DFT results

Compound	Space group	System	Theory	Remark	Result
hexagonal lanthana	P-3m1	vacancy–F complex (V_O–F_O), charge -3, spin 1, on the O site with 6 La at a mean 2.73 Å and the O site with 4 La at a mean 2.39 Å, about C1 symmetry, nucleus: F with 6 La at 2.64 to 2.95 Å and 1 O at 2.98 Å, part of the defect, 2.91 Å from the atom with the most spin	DFT-HSE06	the ground state is unsure	Voronoi spin population of the atom 0.072 electrons; s-orbital spin population in the atom's PAW sphere 0.001 electrons; l = 1 component of the spin population in the atom's PAW sphere 0.004 electrons
4H-SiC	P63mc	interstitial Si, 4H polytype, charge +1, spin 1/2, about C1 symmetry, nucleus: C with 5 Si at 1.86 to 2.04 Å, 2.0 Å from the atom with the most spin	r2SCAN on HSE06 geometries	this charge is never the stable one; probably depends on the cell's size; sensitive to the k-mesh; rough, as it's sensitive to the k-mesh; in a test radical the isotropic part was over 25% off the all-electron value	isotropic ¹³C hyperfine coupling constant 72.4 MHz; dipolar ¹³C hyperfine coupling constant T (A∥ = a_iso + 2T) -1.08 MHz
amorphous In-Ga-Zn oxide (In:Ga:Zn = 1:4:1)	-	O atom (neighbours Ga at 1.87 Å (which has 4 O), Ga at 1.89 Å (5 O), Ga at 2.14 Å (6 O)), defect-free, quenched sample 6, 1 eV broadening, energy scale calibrated to ZnO's measured peak	r2SCAN with a full core hole	such values missed their lab check; a learned potential made the glass	O K-edge absorption onset at a cross section of 0.25 Mb 531.91 eV; absorption-weighted mean photon energy ⟨E⟩ at the O K edge from 528 to 548 eV 538.65 eV; O K-edge XAS peak position (1st of 4 peaks) 533.9 eV; E_peak (O K-edge XAS, 2nd of 4 peaks) 537.7 eV; O K-edge XANES peak position (peak 3 of 4) 539.4 eV; O K-edge XAS peak position (4th of 4 peaks) 546.5 eV
SrHfO₃ (perovskite, 8 f.u.) with W-for-Hf substitution (×1) and Sr vacancy (×1)	-	lowest arrangement found, stress-free, space group P1, pseudocubic axes a ≤ b ≤ c	DFT (LDA)	not checked against measurements; includes local shifts around the defects	avg. Hf polar shift ∥ a 0.012 Å; average polar displacement of Hf along b 0.010 Å; site-averaged Hf polar displacement δc 0.034 Å
bare θ-TaN(0001), ending in Ta	-	ordered monolayer of the thiol C10H5F17S (R-SH → RS* + ½ H2, R = 1H,1H,2H,2H-perfluorodecyl), 3.84 molecules per nm², 2 per cell	BEEF-vdW on rev-vdW-DF2 geometries	not checked against measurements; the uncoated surface has a lower, rebuilt form	energy of reaction per attached molecule starting from the unfunctionalised substrate and the gas (negative if downhill) -3.41 eV
wurtzite aluminum nitride	P6₃mc	N–Y complex (Nᵢ–Y_Al), charge 0, spin 1/2, about Cs symmetry	PBEsol on HSE06 geometries	-	total spin population on the Al atoms 0.07 electrons; total spin population on the N atoms 0.89 electrons; total spin population on the Y atoms 0.04 electrons
N-covered Mo(211) at a coverage of 4.1 N atoms/nm², starting from the clean surface	-	reaction N(g) → N(surface), 0.97 nm² cell	r2SCAN+rVV10	this method missed its lab check; a rebuilt layer, which a real surface needn't reach; r2SCAN+rVV10's magnetism here may be an artefact	mean reaction energy between zero coverage and this coverage -6.47 eV
rutile titanium dioxide	-	Co-on-Ti substitution (Co_Ti), charge -1, spin 2, about D2h symmetry, nucleus: Ti with 6 O at 1.94 to 1.99 Å, 3.55 Å from the atom with the most spin, mean of 4 alike	DD-PBE0 on HSE06 geometries	hardly checked against measurements for such a metal; the ground state is unsure	A_iso(⁴⁷Ti) -0.15 MHz; axial component of the ⁴⁷Ti hyperfine tensor, (A∥ − a_iso)/2 -0.19 MHz
gas-phase reaction Ru(cyclo[CHCHCHCHN])(EtCp) + Si(NH2)4 → Ru(cyclo[CHCHCHCHN])(NH2) + Si(NH2)3(cyclo[C(CH2CH3)CHCHCHCH])	-	second reactant: a molecular model of an amino group; surface modeled: silicon nitride	PBE0-D3(BJ)//ωB97X-D3(BJ)	not checked against measurements	ΔH of reaction at 298 K 352.9 kJ/mol
tetragonal (P42/nmc) HfO2 with Er on 6.25% of the cation sites and compensating vacancies on 1.56% of the O sites	-	clamped to the polar phase's (111) plane at +2% biaxial strain, in its own lowest orientation, one quasi-random Hf30Er2O63 cell	DFT (LDA)	the same calculation in r2SCAN+rVV10 missed its lab check; the tetragonal cell is distorted, and is tetragonal only on average	energy difference from the polar Pca2_1 film, E − E_film(Pca2_1) 5.8 meV per formula unit
gas-phase ligand exchange Nb((CH3)3CN)(N(CH3)2)3 + Al(CH3)2Cl → Nb((CH3)3CN)(N(CH3)2)2Cl + Al(N(CH3)2)(CH3)2	-	-	r2SCAN-D4//ωB97X-D3(BJ)	not checked against measurements	ΔH of reaction at 298 K -26.9 kJ/mol
w-Al₀.₇₅Sc₀.₂₅N with 6.25% Hf and 2.08% compensating vacancies on the cation sublattice	-	(0001) film at -3% biaxial strain, one quasi-random Al32Sc12Hf3N48 cell, lowest unconstrained path found for polarization reversal in 48 formula units	DFT-PBEsol	not checked against measurements	energy barrier for polarization reversal 76.4 meV per formula unit
Ga-Zn-O in the amorphous phase (Ga:Zn at. ratio 5:1)	-	O atom (bonded to 3 Ga and 1 Zn; 2.95 Å from the defect) at an O vacancy holding one H (charge -1; as H on metal; the missing O was bonded to 3 Ga; nearest metals Ga at 1.9 Å, Ga at 2.0 Å, Ga at 2.5 Å, Ga at 2.9 Å and Zn at 3.0 Å)	LAK on r2SCAN geometries	such values missed their lab check; a learned potential made the glass; metals trap two of the electrons; includes a lasting rearrangement of the glass	¹⁷O NMR quadrupolar coupling parameter C_Q 3.24 MHz
amorphous In-Ga-Zn oxide (In:Ga:Zn = 1:1:4)	-	O atom (neighbours Ga at 1.88 Å (which has 4 O), Zn at 2.00 Å (4 O), In at 2.21 Å (6 O), Zn at 2.35 Å (4 O)), defect-free, quenched sample 6, 1 eV broadening, energy scale calibrated to ZnO's measured peak	LAK with a full core hole on r2SCAN geometries	such values missed their lab check; a learned potential made the glass	O K-edge absorption onset at a cross section of 0.25 Mb 532.09 eV; absorption-weighted mean photon energy ⟨E⟩ at the O K edge from 528 to 548 eV 538.46 eV; O K-edge XAS peak position (1st of 3 peaks) 533.8 eV; E_peak (O K-edge XAS, 2nd of 3 peaks) 538.2 eV; O K-edge XANES peak position (peak 3 of 3) 544.5 eV
In-Ga-O in the amorphous phase (In:Ga at. ratio 1:5)	-	O atom (bonded to 3 Ga; 3.64 Å from the defect) at an O vacancy with one H 4.1 Å away (charge +1; as H on metal; the missing O was bonded to 3 Ga; the metals nearest to the vacant site are Ga at 2.2 Å, Ga at 2.6 Å, Ga at 2.9 Å, Ga at 3.1 Å and Ga at 3.1 Å)	HSE06 on r2SCAN geometries	such values missed their lab check; a learned potential made the glass	¹⁷O NMR quadrupolar coupling parameter C_Q 6.00 MHz
cubic Y2O3	Ia-3	Zr on Y's site, charge 0, spin 1/2, on the Y site with 6 O at a mean 2.28 Å, about C3 symmetry, nucleus: O with 1 Zr at 2.17 Å and 3 Y at 2.26 to 2.32 Å, 2.17 Å from the atom with the most spin, mean of 3 alike	r2SCAN on HSE06 geometries	-	¹⁷O nuclear quadrupole coupling e²Qq/h -0.94 MHz; Voronoi spin population of the atom 0.057 electrons